Calculated properties

| Crystal | Space group | System | Theory | Computed E_gap [eV] |
|---|---|---|---|---|
| BaSrRu2O6 | Amm2 | +0.75% biaxial strain in the (100) plane | PBE | 0.00 |